Computed values

rev-vdW-DF2 run on W3VS5Se3 (No. 156), under biaxial strain of +3% in the (0001) plane, other dimensions fixed finished: theoretical bandgap = 0.00 eV